First-principles data

Q: What does HSE06 on r2SCAN geometries give for an O atom (bonded to 1 In, 1 Ga and 1 Zn; 2.60 Å from the defect) at interstitial H (charge -1; as H on metal; nearest metals Zn at 1.7 Å, Ga at 1.7 Å, Ga at 3.1 Å, In at 3.4 Å and In at 3.4 Å) in glassy InGaZnO<sub>4</sub> (remark: such values missed their lab check; a learned potential made the glass; usually not the lowest form at this charge; includes a lasting rearrangement of the glass)?
A: The quadrupole coupling C_Q of ¹⁷O is 5.00 MHz.